DFT results

When C on N's site next to Ca on Al's site in wurtzite AlN (P63mc) (charge -1, spin 1/2, about C3v symmetry, nucleus: Al with 4 N at 1.87 to 1.89 Å, 4.16 Å from the atom with the most spin, mean of 6 alike) is calculated with r2SCAN on HSE06 geometries (remark: the sign means little, as η is near 1), the ²⁷Al CQ is 1.43 MHz. We ran r2SCAN on HSE06 geometries on an interstitial Ag atom (Agᵢ) in sapphire (alumina) (charge +2, spin 1/2, about Ci symmetry, nucleus: Al with 6 O at 1.82 to 1.99 Å, 3.71 Å from the atom with the most spin, mean of 2 alike) and found that its ²⁷Al CQ is -2.87 MHz and its net unpaired spin inside the atomic Voronoi polyhedron is 0.002 electrons.